First-principles data

With r2SCAN meta-GGA, we obtain for the I_S defect (site 3 of 3) in monoclinic Cu2S3Sn (on 1 of 18 sublattice sites) a substitution energy of 1.03 eV.
With SCAN+rVV10, we obtain for the Ti_Ta defect (site 2 of 2) in C5Ta4Zr (I4/mmm) (on 1 of 20 sublattice sites) (remark: doubtful: it includes the strain energy of another functional's geometry) a substitution energy of -1.19 eV.
With BLYP, we obtain for the Zr_Sc defect (next to 3 Ge, 10 Sc and 2 Te) in Ge3Sc10Te3 (P-62m) (on 1 of 20 sublattice sites) (remark: doubtful: it includes the strain energy of another functional's geometry) a substitution energy of 0.39 eV.
With optB88-vdW, we obtain for the Se_O defect (next to 2 Ru and 1 W) in O5RuW (Amm2) (on 1 of 20 sublattice sites) (remark: doubtful: it includes the strain energy of another functional's geometry) a substitution energy of 3.84 eV.
With WC, we obtain for the Pt_Cu defect in CCoCuLa2 (P4/mmm) (on 1 of 6 sublattice sites) (remark: doubtful: it includes the strain energy of another functional's geometry) a substitution energy of -1.84 eV.
Calculations on Cl substituting for S in Zn4SSe3 (P-43m) (1 in 4) with PET-OMat-S (machine-learned potential) yield a substitution energy of 0.43 eV.
Calculations on the Na_Ge defect in GeS2 (I-42d) (on 1 of 10 sublattice sites) with MS-B86bl (remark: doubtful: it includes the strain energy of another functional's geometry) yield a substitution energy of 1.50 eV.
With HSE06 hybrid DFT, we obtain for the Nb_Ta defect in TaV2 Laves phase (Fd-3m) (on 1 of 8 sublattice sites) a substitution energy of 0.24 eV.
With r2SCAN+D3(BJ), we obtain for Cd substituting for Sr in tetragonal SrHfO3 (I4/mcm) (1 in 8) (remark: doubtful: the cell's symmetry or starting geometry may have kept it from a lower structure) a substitution energy of 5.01 eV.
Calculations on Ge substituting for In (site 1 of 3) in Pt3In2 (P63/mmc) (1 in 16) with GGA-PBEsol yield a substitution energy of 0.31 eV.
With r2SCAN meta-GGA, we obtain for the Ga_Sn defect (site 3 of 4) in La2MgSn9 (P4/mmm) (on 1 of 18 sublattice sites) a substitution energy of 0.15 eV.
With GGA-PBEsol, we obtain for the Zr_Sc defect in InRu3Sc4 (P4/mmm) (on 1 of 16 sublattice sites) a substitution energy of -0.08 eV.
Calculations on the Sr_Ba defect in BaCoSi2 (Pmmn) (on 1 of 8 sublattice sites) with PET-MAD-S 1.6 (machine-learned potential) yield a substitution energy of 0.15 eV.
Calculations on the Na_K defect in AlCl6Fr2K (Fm-3m) (on 1 of 4 sublattice sites) with r2SCAN meta-GGA yield a substitution energy of 0.44 eV.
With r2SCAN+D3(BJ)-ATM+SOC, we obtain for Hf substituting for Ti in cubic TiS2 (Fd-3m) (1 in 16) a substitution energy of -0.77 eV.
Calculations on the Nb_Zr defect (site 3 of 3) in C2HfN2Zr3 (Pmm2) (on 1 of 12 sublattice sites) with r2SCAN+SOC (remark: doubtful: it includes the strain energy of another functional's geometry) yield a substitution energy of 1.08 eV.
With DFT-LDA, we obtain for Co substituting for Si in HfWSi (Pnma) (1 in 8) (remark: doubtful: it includes the strain energy of another functional's geometry) a substitution energy of 1.81 eV.
Calculations on the Fe_Bi defect (site 4 of 4) in Bi8Te3 (C2/m) (on 1 of 24 sublattice sites) with r2SCAN+rVV10 (remark: doubtful) yield a substitution energy of 2.47 eV.
With mBEEF, we obtain for the Cl_S defect (next to 3 Ta) in S2Se4Sn2Ta (P3m1) (on 1 of 8 sublattice sites) (remark: doubtful: it includes the strain energy of another functional's geometry) a substitution energy of -1.16 eV.
Calculations on Ni substituting for W in 2H-WSe2 (P63/mmc) (1 in 18) with r2SCAN+D3(BJ) yield a substitution energy of 3.61 eV.
With SevenNet-l3i5+D3(BJ) (machine-learned potential), we obtain for the N_O defect (site 5 of 6) in Hf3O12Sr4Ti (P-1) (on 1 of 24 sublattice sites) a substitution energy of 5.36 eV.
With r2SCAN-L, we obtain for the Ga_Al defect (next to 8 Al, 2 Sc and 2 Ti) in Al6ScTi (P4/mmm) (on 1 of 24 sublattice sites) (remark: doubtful: it includes the strain energy of another functional's geometry) a substitution energy of 0.08 eV.
Calculations on the Si_Ge defect in Fe2Ge2Th (I4/mmm) (on 1 of 10 sublattice sites) with r2SCAN meta-GGA yield a substitution energy of -0.56 eV.
Calculations on the P_O defect in NOZr6 (P-31c) (on 1 of 4 sublattice sites) with r2SCAN meta-GGA yield a substitution energy of 3.69 eV.
With HSE06+D3(BJ), we obtain for the Pd_Si defect in S2Si (P2_1/c) (on 1 of 12 sublattice sites) a substitution energy of 3.62 eV.
With r2SCAN meta-GGA, we obtain for the Sn_Nb defect in C15 Cr2Nb (on 1 of 8 sublattice sites) a substitution energy of 0.13 eV.
With r2SCAN meta-GGA, we obtain for the Cu_Zn defect (next to 4 Ca and 4 Sr) in Ca3SrZn2 (P4mm) (on 1 of 8 sublattice sites) a substitution energy of 0.57 eV.
Calculations on the F_O defect (next to 1 Rh) in Ba3CaO9Rh2 (P-3m1) (on 1 of 18 sublattice sites) with HSE06 hybrid DFT (remark: doubtful: the cell isn't fully relaxed) yield a substitution energy of -3.12 eV.
Calculations on Sb substituting for Sn in Pb8Sn2S5Se5 (P-1) (1 in 4) with GGA-PBEsol (remark: doubtful) yield a substitution energy of 0.88 eV.
Calculations on the Al_Si defect (site 10 of 10) in Si5Sn2 (P1) (on 1 of 20 sublattice sites) with SevenNet-0 (machine-learned potential) yield a substitution energy of 0.16 eV.
Calculations on the Ge_Sb defect (next to 3 Ga and 1 In) in Ga7InP6Sb2 (Pm) (on 1 of 4 sublattice sites) with GGA-PBEsol (remark: doubtful) yield a substitution energy of 0.20 eV.
Calculations on the Pt_Ni defect in Cr3Ni (Pm-3n) (on 1 of 8 sublattice sites) with r2SCAN+rVV10 yield a substitution energy of -0.39 eV.